According to r²SCAN+SOC, trigonal Sr2PtSn6 [#164] has an atomic volume of 27.0 Å^3/atom.
At the PBEsol level, monoclinic K2SrZn2S4 [#12] shows an atomic volume of 24.8 Å^3/atom.